DFT results

| compound | theory | remark | result |
|---|---|---|---|
| film of NbRh3 (111) [Pm-3m] on MoTe2 (0001) [P6_3/mmc] | r2SCAN+rVV10 | this method failed a lab check: work of separation | work of separation per unit area 1.65 J m-2 |
| film of YAg (110) [Pm-3m] on InSe (0001) [P-6m2] | r2SCAN+rVV10 | this method failed a lab check: work of separation | work of separation per unit area 1.66 J m-2 |
| I-42d CuAlSe2(101) on I-42m Cu2ZnGeSe4(101) | r2SCAN+rVV10 | - | work of separation per unit area 1.39 J m-2; shortest nearest-neighbor distance across the interface 2.36 Å; interfacial dipole energy -0.26 eV |
| Fm-3m GeTe(100) on Pbcm CaNb2O4(100) | r2SCAN+rVV10 | - | work of separation per unit area 0.99 J m-2; shortest nearest-neighbor distance across the interface 2.74 Å |